DFT results

- Pt3 Rb2 S4 (space group Fmmm), $\mathrm{V_{Pt}}$, lattice site 8e (0.25, 0.25, 0), growth environment where the defect forms most readily: r2SCAN+rVV10 with HSE06 band edges (remark: further charges may be stable) defect formation energy at the valence band maximum (q = +2) 1.69 eV, defect formation energy at the valence band maximum (q = -1) 2.35 eV, defect formation energy at the valence band maximum (q = -2) 3.60 eV
- m-hafnium oxide, ($\mathrm{V_{O}}$–$\mathrm{N_{O}}$) defect complex: PBE0 (remark: the host may rearrange around N_O–v_O(+7); N_O–v_O(+7) may not be converged; N_O(+5) may not be converged) binding energy E$_{b}$ ($\mathrm{N_{O}}^{5+}$ + $\mathrm{V_{O}}^{2+}$ ⇌ ($\mathrm{N_{O}}$-$\mathrm{V_{O}}$)$^{7+}$, positive = bound) -1.22 eV
- ordered AgGa$_{0.5}$Al$_{0.5}$S$_{2}$ (space group I$\bar{4}$), $\mathrm{Mg_{Ga}}$, in the growth regime where the defect forms most readily: r2SCAN with HSE06 band edges (remark: further charges may be stable) defect formation energy at the valence band maximum (q = 0) 0.87 eV, defect formation energy at the valence band maximum (q = -1) 1.47 eV
- PrVO3 (space group P21/c), (10-1) surface, ending in 2 O over O: r2SCAN+U average surface energy 1.51 J/m^2, azimuthally averaged mean surface stress (tensile > 0) 1.6 N/m